compound & space group & case & functional & remark & Q at fixed vacancy concentration [eV] \\
\hline
IrO2 & P42/mnm & Bi migration by the vacancy mechanism, on Ir's site, paired with a vacancy of Ir & PBEsol on r2SCAN geometries & the same calculation in r2SCAN missed its lab check & 4.19 \\
OsAl & Pm$\bar{3}$m & vacancy-mediated migration of Zn, substitutional on the Al site, paired with V_Al & r²SCAN & this method missed its lab check; an upper bound & 3.83 \\
Ti$_{2}$CN & I4$_{1}$/amd & vacancy-mediated migration of K, atomically ordered alloy, impurity substituting for titanium and paired with a vacant titanium site & PBEsol on r2SCAN geometries & the same calculation in r2SCAN missed its lab check & 4.01 \\
PtAl$_{2}$ & Fm$\bar{3}$m & vacancy-mediated migration of Au, substitutional on the Al site, paired with V_Al & r²SCAN & this method missed its lab check; an upper bound & 0.85 \\
NbAl3 & I4/mmm & Na migration by the vacancy mechanism, on Al's site, paired with a vacancy of Al & RPBE on r2SCAN geometries & the same calculation in r2SCAN missed its lab check; an upper bound & 1.30 \\
ScAl & Pm-3m & In migration by the vacancy mechanism, on Al's site, paired with a vacancy of Al & r²SCAN & this method missed its lab check; an upper bound & 2.67 \\
TaB$_{2}$ & P6/mmm & vacancy-mediated migration of Cd, substitutional on the Ta site, paired with V_Ta & optB86b-vdW on r2SCAN geometries & the same calculation in r2SCAN missed its lab check; a structure wasn't relaxed in its final electronic state & 5.86 \\
IrAl & Pm$\bar{3}$m & vacancy-mediated migration of Cr, substitutional on the Ir site, paired with V_Ir & optB86b-vdW on r2SCAN geometries & the same calculation in r2SCAN missed its lab check; an upper bound & 4.69 \\
ZrN & Fm$\bar{3}$m & vacancy-mediated migration of Ga, substitutional on the N site, paired with V_N & PBEsol on r2SCAN geometries & the same calculation in r2SCAN missed its lab check & 3.03 \\
V$_{2}$AlC & P6$_{3}$/mmc & vacancy-mediated migration of Be, substitutional on the Al site, paired with V_Al & RPBE on r2SCAN geometries & the same calculation in r2SCAN missed its lab check & 0.85 \\
Ni$_{2}$Al$_{3}$ & P$\bar{3}$m1 & vacancy-mediated migration of K, substitutional on the Al site, paired with V_Al & RPBE on r2SCAN geometries & the same calculation in r2SCAN missed its lab check; an upper bound & -0.11 \\
MoC & P$\bar{6}$m2 & vacancy-mediated migration of Ga, substitutional on the Mo site, paired with V_Mo & RPBE on r2SCAN geometries & the same calculation in r2SCAN missed its lab check & 2.15 \\